Simulation summary

orthorhombic Hf2TiN3(001) slab (Immm), 9.4 Å film by rev-vdW-DF2 => DOS near E_F (about ±0.2 eV) 0.500 states/eV per atom
orthorhombic WMoTe4 (Pmn21), two-dimensional structure, 3 layers by r2SCAN+SOC => DOS near E_F (about ±0.2 eV) 0.193 states/eV per atom
orthorhombic Hf4ZrN5(010) slab (Immm), 6.8 Å film by DFT-r2SCAN (remark: doubtful) => DOS near E_F (about ±0.2 eV) 0.345 states/eV per atom
RhCo4 (I4/m), (110) surface, 4.0 Å film by RPBE => DOS near E_F (about ±0.2 eV) 1.256 states/eV per atom, spin polarization P close to the Fermi level -63.18 %, highest spin magnetic moment among all atomic sites 2.060 μB
TiAl2 (Cmmm) by DFT-PBEsol => DOS near E_F (about ±0.2 eV) 0.431 states/eV per atom
hexagonal TaMoCN(11-20) slab (P-6m2), 5.4 Å film by DFT-PBEsol => DOS near E_F (about ±0.2 eV) 0.306 states/eV per atom
bcc elemental thallium by DFT-PBEsol (remark: doubtful) => DOS near E_F (about ±0.2 eV) 0.480 states/eV per atom
LaCuAl3 (I4mm), (100) surface, 6.5 Å film by DFT-PBEsol => DOS near E_F (about ±0.2 eV) 0.643 states/eV per atom